Simulation summary

Na5AsS4Cl2 in Amm2
functional: r2SCAN+rVV10 shifted to the HSE06 gap
onset of direct absorption at 1 per μm: 3.73 eV
calculated onset above band gap: 0.51 eV
onset of direct absorption at 10 per μm: 4.34 eV
direct absorption at 589 nm: 0.00 per μm
efficiency of an ideal solar cell 0.5 μm thick by direct absorption: 0.8 %